First-principles data

Task: estimate the DFT (PBEsol) result for a neutral vacant hydrogen site in HCdOCl [P6<sub>3</sub>mc, hexagonal] (supercell of 32 atoms).
Answer: total magnetic moment per cell 1 μ_B and highest spin moment of any atom 0.735 μ_B